Simulation summary

the reaction Si2Cl6* → SiCl2SiCl3* + Cl* on Si-terminated C54-TiSi2(111) precovered with 8.8 CH3 per nm² (1.36 nm² cell) was studied in RPBE//rev-vdW-DF2 (remark: the surface itself rearranges; may include a further rebuilding of the surface; the barrier may be too low, as DFT didn't follow the whole path; the reactant is unbound in this method, so this means little), where its activation energy from the adsorbed reactant equals 2.50 eV.

Within HSE06-D3(BJ)//r2SCAN+rVV10, the etch step CH2F2(g) → CH2F (on 1 As) + F (on 1 Ga) (CH2F2 breaking its C-F bond) on bare (110) surface of GaAs (1.35 nm² supercell) (remark: not checked against measurements) is found to have an E_ads of the reactant (negative if bound) of -0.32 eV and an energy change on forming the product from the separated reactants of -0.90 eV.

a missing arsenic atom with 2 added fluorine atoms near the interface of Al2O3 with the cation-terminated In0.5Ga0.5As(001) substrate (2.0 Å into In0.5Ga0.5As from interface 1 (cation-terminated top (001) face of In0.5Ga0.5As, in contact with Al2O3)) was studied in HSE06 (remark: one site in one model; one charge is only metastable; this method missed its lab check), where its trap energy ET − EV for the +1/0 transition, with respect to the In0.5Ga0.5As valence band equals 1.24 eV and its trap energy ET − EV for the +1/-1 transition, with respect to the In0.5Ga0.5As valence band equals 0.80 eV.

Within HSE06, rhodium substituting for indium in ordered In0.5Al0.5P in No. 115 (remark: a charge may not be stable) is found to have a most positive stable charge state of 2 e.

Within PBEsol on HSE06 geometries, the vacancy–lanthanum complex (V(O)–La(Hf)) in ordered Hf0.5Zr0.5O2 in No. 7 (polar orthorhombic phase, Hf and Zr in alternate (001) planes, charge 0, spin 1/2, on the O site with 2 Hf and 1 Zr at a mean 2.11 Å, about C1 symmetry, nucleus: Zr with 6 O at 2.04 to 2.23 Å, with the most spin) is found to have a ⁹¹Zr quadrupole coupling constant CQ of -50.5 MHz and a N↑ − N↓ in the atom's Voronoi cell of 0.285 electrons.

the reaction Ni(dmap)2* → Ni(CH3N(CH3)CH2C(CH3)O)(dmap)* + H* on Al/Ni-terminated NiAl(110) precovered with 1.2 dmap per nm² (1.64 nm² cell, dmap: 1-dimethylamino-2-propoxide) was studied in r2SCAN+rVV10//rev-vdW-DF2 (remark: the same calculation in rev-vdW-DF2 missed its lab check on clean surfaces' barriers; the layer has a lower arrangement that the search missed; the search may have missed a lower arrangement of the layer; any barrier to entering the layer is left out), where its energy of the activated complex relative to the reactant in the gas phase equals -0.61 eV.

The reaction O-SiMe2Cl* + H2O → O-SiMe2(OH)* + HCl (co-reactant's ligand exchange; following O-H* + SiMe2Cl2 → O-SiMe2Cl* + HCl; the grafted Si is bonded to one O of the surface) on α-cristobalite SiO2(101) at a hydroxyl coverage of 4.9 nm⁻² (one OH per silanol Si) (1.63 nm² surface cell) was studied in transition-state theory on HSE06-D3(BJ)//r2SCAN+rVV10 with a CCSD(T) cluster correction (remark: r2SCAN+rVV10 missed its lab check on barriers; a higher saddle may lie on the way), where its log10 of the barrier-crossing rate in s⁻¹ per vacant site from the gas phase at 100 °C and 1 Torr equals -6.4, its log10 of the barrier-crossing rate in s⁻¹ per vacant site from the gas phase at 200 °C and 1 Torr equals -4.9, its log10 of the barrier-crossing rate in s⁻¹ per vacant site from the gas phase at 300 °C and 1 Torr equals -3.9, its log10 of the barrier-crossing rate in s⁻¹ per vacant site from the gas phase at 400 °C and 1 Torr equals -3.3, its log10 surface reaction rate constant (s⁻¹, from the adsorbed state, 100 °C) equals -4.5 and its log10 surface reaction rate constant (s⁻¹, from the adsorbed state, 200 °C) equals -1.3.

carbon in place of silicon close to where SiO2 meets the polar surfaces of the 4H polytype of SiC (SiO2/4H-SiC interface #1 (Si-face, (0001)), 1.7 Å on the amorphous SiO2 side, bonded to 4 O) was studied in HISS (remark: one site in one model; shallow levels aren't counted), where its thermodynamically stable charge state over the entire 4H-SiC band gap equals 0.00 e.

Within r²SCAN, an H atom (neighbours Zn at 1.61 Å (which has 3 O), Zn at 1.66 Å (2 O); nearest O at 2.77 and 2.81 Å) at an O vacancy holding one H (charge 0; as H on metal; the missing O was bonded to 1 In and 2 Zn; nearest metals Zn at 1.8 Å, Zn at 1.9 Å, In at 2.7 Å, Zn at 3.2 Å and Zn at 3.7 Å) in a-In-Zn-O (cation ratio In:Zn = 1:1) (remark: a learned potential made the glass; this form is never the stable one in HSE06) is found to have a s contribution to the local spin moment in the PAW sphere of 0.008 electrons.

Within ωB97M-V//ωB97X-D3(BJ), gaseous Zn(NMe2) (name: (dimethylamido)zinc) (remark: the ion is at best metastable) is found to have a cation energy change on optimisation from the neutral molecule's geometry of -0.23 eV.

the reaction Rh(acac)(CO)2* → Rh(acac)(CO)* + CO* on Rh(211) precovered with 1.7 acac per nm² (1.78 nm² cell, acac: acetylacetonate) was studied in rev-vdW-DF2 (remark: this method missed its lab check on clean surfaces' barriers; any barrier to entering the layer is left out), where its energy of the activated complex relative to the reactant in the gas phase equals -2.57 eV.

Within PBE0-D3(BJ)//ωB97X-D3(BJ), the gas-phase dissociative ionization e⁻ + PtMe2(PMe3) → PtMe(PMe3)⁺ + CH3 + 2 e⁻ (remark: not checked against measurements) is found to have an Eth (thermochemical, 0 K) of 8.31 eV.

Within HSE06 ΔSCF, a Ga atom (bonded to 3 N at 2.17 to 2.27 Å; 0.0 Å from the defect's centre; 0.2 Å into the Al0.25Ga0.75N from the interface at the metal face (0001) of Al0.25Ga0.75N) at a Ga dangling bond (backed by three N) (charge -1; 0.2 Å into the Al0.25Ga0.75N from the interface at the metal face (0001) of Al0.25Ga0.75N) in a stack of SiO2/Al0.25Ga0.75N system (polar Al0.25Ga0.75N orientations) (remark: atoms' shifts narrowly missed their lab check; one small model of the interface) is found to have a Ga 2p XPS peak shift towards higher binding energy from the mean peak position inside defect-free Al0.25Ga0.75N of -1.82 eV.

the gas-phase protolysis In(CH3)2Cl + HCl → In(CH3)Cl2 + CH4 was studied in ωB97X-D3(BJ), where its newly formed In–Cl bond distance in product 1 equals 2.31 Å, its Mayer bond order of the first product's new indium–chlorine bond equals 1.00, its Hirshfeld charge of In in the first product equals 0.64 e, its r_H–C (new bond in product 2) equals 1.10 Å and its H–C Mayer bond order in the second product (new bond) equals 1.00.

N on O's site with added H near the interface of amorphous HfO2 on amorphous InGa3Zn2O8 (2.3 Å into the amorphous InGa3Zn2O8 from interface 1) was studied in r²SCAN (remark: one site in one model; the passivant doesn't stay bonded at the defect; its depth differs with its charge; this method missed its lab check), where its O–H bond length in charge state +5 equals 0.983 Å, its harmonic O–H stretching wavenumber in charge state +5 equals 3284 cm-1, its anharmonic O-H stretch wavenumber, charge state +5 equals 2935 cm-1, its harmonic O-D stretching-mode wavenumber in the +5 charge state equals 2391 cm-1 and its ν_anh(O-D), charge +5 equals 2209 cm-1.

Within r2SCAN-D4/SMD//B3LYP-D4 with no outer waters, the aqueous conversion of [Mn(C6H4O2)2(H2O)]²⁻ (distorted trigonal bipyramidal, sextet, ligand bound by 4 phenolic O) to [Mn(C6H4O2)2]²⁻ (tetrahedral, sextet, ligand bound by 4 phenolic O) (balanced by liquid water; ligand, in any protonation state: catecholate) (remark: not checked against measurements) is found to have a standard free energy change ΔG° at 25 °C of -4.2 kJ/mol.

interstitial H in amorphous In-Ga-Zn oxide (In:Ga:Zn = 2:1:3) (mean over samples, Fermi level at the conduction band minimum, against ½H2) was studied in r²SCAN (remark: a learned potential made the glass; the activation energy is too high, to judge by measurements), where its E_f + Em (lowest formation energy, long-range migration barrier), q = +1 equals -0.10 eV.

An In atom (bonded to 5 O; 3.10 Å from the defect) at interstitial H (charge -1; as H on metal; nearest metals In at 1.7 Å, Zn at 2.2 Å, Ga at 3.0 Å, In at 3.1 Å and In at 3.5 Å) in amorphous InGaZnO_x (In/Ga/Zn molar ratio 10/1/1) was studied in r²SCAN (remark: not checked against measurements; a learned potential made the glass; usually not the lowest form at this charge; includes a lasting rearrangement of the glass; without the cell's charged background, about 0.2 eV higher per unit of positive charge; with the core hole its sign may differ), where its initial-state In 1s core-level binding energy shift relative to the In average in the defect-free film equals -0.54 eV and its In 1s binding energy shift without final-state effects, relative to the same atom in the absence of the defect equals 0.00 eV.

C on O's site next to Ti on Hf's site in monoclinic HfO2 in P21/c (charge +1, spin 1/2, on the O site with 3 Hf at a mean 2.08 Å, about C1 symmetry, nucleus: O with 3 Hf at 2.03 to 2.13 Å, 2.82 Å from the atom with the most spin) was studied in HSE06 (remark: this charge is never the stable one), where its ¹⁷O hyperfine coupling (Axx + Ayy + Azz)/3 equals -17.4 MHz, its electron–nuclear dipolar coupling constant T for ¹⁷O (A∥ = A_iso + 2T) equals -4.69 MHz, its ¹⁷O quadrupolar coupling constant CQ equals 0.89 MHz, its ηQ equals 0.67, its N↑ − N↓ in the atom's Voronoi cell equals 0.034 electrons and its atomic s spin population ρs (PAW sphere) equals 0.002 electrons.

Within LDA, AlN:Ca,Zr (16.7 and 16.7 cat%, respectively), layered hexagonal structure with the layers fixed flat (Al32Ca8Zr8N48 SQS supercell, one configuration, coherent with wurtzite (0001) at 0% biaxial strain) (remark: not checked against measurements) is found to have an energy above the wurtzite film of 261.2 meV per formula unit.

An O atom (bonded to H and C) of intact adsorbed HCOOH on bare Pt(111) surface (surface coverage 0.94 nm⁻²) was studied in PBEsol ΔSCF on r2SCAN+rVV10 geometries, where its EB(O 1s) (EF = 0, calibrated to one experimental line) equals 532.97 eV.

Within r²SCAN, germanium substituting for phosphorus in zinc-blende GaP (net charge -1 e) is found to have an avg. Bader charge (4 Ga sites, 2.4 Å from defect center) of 0.64 e and an avg. Bader charge (12 P sites, 3.9 Å from defect center) of -0.80 e.

An O atom (bonded to 1 In and 3 Zn at 1.94 to 2.12 Å) in a-In-Zn-O (cation ratio In:Zn = 1:5) (defect-free, melt-quenched sample 6) was studied in r²SCAN (remark: such values missed their lab check; a learned potential made the glass), where its ¹⁷O NMR quadrupolar coupling parameter C_Q equals 2.16 MHz and its asymmetry parameter η of the electric field gradient tensor equals 0.40.

a free-standing 8-cation-layer film of hexagonal P-3m1 La2O3 with (10-10) faces (indices based on a 3.9 × 3.9 × 6.1 Å unit cell, bare surfaces) was studied in LDA on r2SCAN+rVV10 geometries (remark: not checked against measurements), where its surface energy per unit area (mean of both faces) equals 1.60 J/m2, its relative energy with respect to bulk hexagonal P-3m1 equals 297.3 meV per cation and its size of the vacuum-level shift from one face to the other equals 0.04 eV.